Calculated properties

Task: estimate the r²SCAN result for Gd4C2Cl5 (space group Immm).
Answer: atomic volume 22.0 Å^3/atom

Task: estimate the RPBE result for the (20-1) surface of Ni5B2 (space group C2/c) (no spin).
Answer: specific surface energy 2.09 J/m2

Task: estimate the the study of adsorption in HSE06 (starting from r2SCAN's structures) result for the (10-11) surface of RbMo6Se7 (space group R-3) (remark: at this coverage).
Answer: H adsorption energy (HSE06) 0.00 eV, energy of adsorption of OH from the Heyd–Scuseria–Ernzerhof (HSE06) functional 0.389 eV and HSE06 adsorption energy difference E$_{ads}$(H) − E$_{ads}$(OH) -0.39 eV

Q: What does r2SCAN+rVV10 give for TmNiSb (space group F-43m)?
A: The crystallographic density D$_{x}$ is 9.61 g/cm3 and the energy above the lowest-energy combination of other phases is -120 meV atom⁻¹.

Q: What does HSE give for CaCN2 (space group R-3m)?
A: The calculated minimum direct band gap is 5.64 eV.

Task: estimate the r²SCAN result for the (11-21) surface of Zr6N (space group P-31m).
Answer: specific surface energy 1.82 J/m2

Task: estimate the r²SCAN result for Os$_{4}$Ir$_{28}$Be$_{16}$Ga$_{16}$C (space group #107) (no spin).
Answer: calculated E$_{gap}$ 0.00 eV

Q: What does r²SCAN give for Zr3AlN (space group Cmcm)?
A: The magnetic moment is 0.00 μB/atom.

Q: What does spin-polarised G₀W₀@HSE06 give for Mn$_{4}$RhS$_{8}$ (space group #12) (start: HSE06)?
A: The E(lowest unoccupied d) − E$_{CBM}$ (G₀W₀/HSE06) is 0.00 eV.

Q: What does r2SCAN+D4 give for Mo$_{5}$Te$_{2}$Se$_{6}$ (space group #64)?
A: The atomic volume is 20.1 Å^3/atom.

Task: estimate the a search for surface states (r2SCAN+rVV10) result for Ag$_{2}$CdGeTeSe$_{3}$ (space group #1) (remark: may differ on a face or cut of like energy; a learned potential puts a cut that couldn't be used 0.09 J/m² lower).
Answer: calculated energy range of the band gap covered by surface states 0.30 eV, calculated intrusion of filled surface bands into the bulk gap 0.30 eV and calculated extension of empty surface states into the gap from the conduction band edge 0.00 eV

Q: What does r2SCAN+rVV10 give for chalcopyrite AGSe?
A: The crystallographic density D$_{x}$ is 5.68 g/cm3, the energy above the lowest-energy combination of other phases is -29 meV atom⁻¹ and the E$_{coh}$ is 3.40 eV/atom.
As measured, it has a density of 5.84 g/cm³ (chalcopyrite, X-ray) and a cohesive energy of 3.651 eV per atom (mass spectrometry).